Q: What does DFT (r2SCAN) give for LaCo₂ (space group P6/mmm, hexagonal)?
A: The volume per atom is 19.8 A^3/atom.

Task: estimate the DFT (PBEsol) result for TiTaReAu (space group P4/nmm).
Answer: net spin moment 0.00 μB per atom

Task: estimate the DFT (r2SCAN) result for NiGaAl (space group F-43m).
Answer: ρ_calc 5.81 g/cc, formation energy with respect to competing phases 82 meV/atom, E_coh 4.09 eV/atom and Fermi-level density of states 0.40 per eV per atom

Task: estimate the r2SCAN+U result for cobalt sesquioxide (space group C2/m, monoclinic).
Answer: enthalpy of formation -1.11 eV/atom

Q: What does r2SCAN+rVV10 give for RbLi2Bi2SbTe3Se3 (space group Cm)?
A: The volume per atom is 31.7 A^3/atom.

Q: What does DFT (r2SCAN) give for TlBa2ReO6 (space group R-3)?
A: The elongation of the Wulff shape is 1, the Wulff shape flatness is 1.01, the fraction of the Wulff shape covered by the predominant {hkl} family is 43 %, the area-averaged γ of the equilibrium crystal shape (ECS) is 0.37 J m-2, the formation energy ΔEf for a 5 nm crystallite is -2.192 eV/atom and the sphericity Ψ of the equilibrium particle shape is 0.93.

Task: estimate the r2SCANh result for ZnMoN₂ (space group P6₃mc, hexagonal).
Answer: theoretical min. direct gap 2.10 eV, bandgap calculated with spin–orbit coupling (SOC) 0.76 eV, ρ_calc 7.58 g/cc and formation energy with respect to competing phases 11 meV/atom

Task: estimate the r2SCAN+rVV10 result for the ordered CdTe₀.₀₆₂₅S₀.₉₃₇₅ (100) surface (space group Im3̄m, cubic).
Answer: surface energy per unit area 0.52 J m-2

Task: estimate the DFT (r2SCAN) result for the (102) surface of MgCd2BeS4 (space group I-4).
Answer: surface energy per unit area 0.54 J m-2

Q: What does r2SCAN+rVV10 give for dibarium nitride (space group Fd3̄m, cubic)?
A: The enthalpy of formation is -0.59 eV/atom.

Q: What does r2SCAN+rVV10 give for PbZn(BO3)2 (space group P2/c)?
A: The ρ_calc is 6.10 g/cc, the formation energy with respect to competing phases is 169 meV/atom and the E_coh is 5.27 eV/atom.

Q: What does r2SCANh give for Lu₂Cr₃O₁₂ (space group Fddd, orthorhombic)?
A: The volume per atom is 13.3 A^3/atom.

Q: What does DFT (r2SCAN) give for GaIr₂O₆ (space group P321, trigonal) (remark: the magnetic order is undecided)?
A: The largest local moment is 0.54 μ_B, the magnetization is 0.00 T, the absolute value of the spin polarization at EF is 0.00 % and the lowest energy among non-FM spin configurations, referenced to FM is -2 meV per magnetic atom.

Q: What does DFT (r2SCAN) give for CdGaON (space group P3̄m1, trigonal)?
A: The ρ_calc is 7.03 g/cc and the E_coh is 3.64 eV/atom.

Task: estimate the vdW-DF-cx result for SiS (space group Cmcm).
Answer: enthalpy of formation -0.44 eV/atom

Q: What does DFT (r2SCAN) give for K3ScAs2 (space group Ibam)?
A: The net spin moment is 0.00 μB per atom.

Task: estimate the r2SCAN+rVV10 result for Ag₂BeSiSe₂S₂ (space group Pc, monoclinic).
Answer: electron effective mass in the lightest direction 0.22 m_e, m*e along the heaviest axis 0.25 m_e, interband spacing to the next-higher band at the electron band edge 0.61 eV, minimum CB to CB+1 separation ΔE_min around the CBM 0.49 eV, energy separation between the CBM and the opposite-spin conduction band edge 0.00 eV and lowest hole effective mass in any crystal direction 0.42 m_e

Task: estimate the r2SCAN+rVV10 result for MgAl₂SiN₄ (space group P2₁, monoclinic).
Answer: ρ_calc 3.22 g/cc, formation energy with respect to competing phases 24 meV/atom and E_coh 5.69 eV/atom

Task: estimate the DFT (r2SCAN) result for Sr2InRuO6 (space group P21/c).
Answer: volume per atom 13.0 A^3/atom

Task: estimate the DFT (r2SCAN) result for the SmAu₄Si₂ (150) surface (space group Cmmm, orthorhombic).
Answer: surface energy per unit area 0.98 J m-2

Task: estimate the DFT (r2SCAN) result for the Zr₆O₁₁ (103) surface (space group Pmm2, orthorhombic) (remark: may be polar).
Answer: surface energy per unit area 1.20 J m-2

Q: What does DFT (r2SCAN) give for the wolframite indium orthoniobate (010) surface?
A: The surface energy per unit area is 0.90 J m-2.

Q: What does r2SCAN+rVV10 give for MgPS₃F (space group R3̄, rhombohedral)?
A: The volume per atom is 20.6 A^3/atom.

Q: What does r2SCAN+D4 give for GaSbTe (space group Pbam, orthorhombic)?
A: The modulus of rigidity (G) is 13 GPa and the Young modulus is 31 GPa.